Calculated properties

P63/mmc BaAgSb(0001) on R-3c Al2O3(0001); r2SCAN+rVV10 with HSE06 band edges; valence offset (film less substrate) 5.55 eV; conduction offset (film less substrate) -2.29 eV
hexagonal MoTe2 (0001)/cubic CdTe (111)B heterojunction; r2SCAN+rVV10 with HSE06 band edges; valence offset (film less substrate) -0.343 eV; conduction offset (film less substrate) -0.426 eV [lab value: the interface of MoTe2 with CdTe (zincblende): valence band offset 0.03 eV (MoTe2's edge is the higher, textured CdTe(111) film on MoTe2(0001), photoemission)]
orthorhombic Sr2Ta2O7 (010)/tetragonal Ba2SnO4 (001) heterojunction, lattice match 2; r2SCAN+rVV10 with HSE06 band edges; valence offset (film less substrate) -1.63 eV; conduction offset (film less substrate) -1.69 eV
F-43m ScNiSb(100) on C2/m Ga2O3(100); r2SCAN+rVV10 with HSE06 band edges; valence offset (film less substrate) 3.87 eV; conduction offset (film less substrate) 0.0605 eV
Cmcm TlI(111) on P-4m2 Si3Ge(210) [diamond structure (310)]; r2SCAN+rVV10 with HSE06 band edges; valence offset (film less substrate) -1.35 eV; conduction offset (film less substrate) 0.0729 eV
tetragonal AlGaAs2 (001) [zincblende (100)]/cubic BaO (100) heterojunction; r2SCAN+rVV10 with HSE06 band edges; valence offset (film less substrate) 2.12 eV; conduction offset (film less substrate) 0.640 eV
orthorhombic Sb2S3 (100)/tetragonal LaCuOS (102) heterojunction; r2SCAN+rVV10 with HSE06 band edges; valence offset (film less substrate) -1.07 eV; conduction offset (film less substrate) -2.14 eV
cubic AgCl (100)/cubic GaAs (110) heterojunction; r2SCAN+rVV10 with HSE06 band edges; valence offset (film less substrate) -1.99 eV; conduction offset (film less substrate) -0.939 eV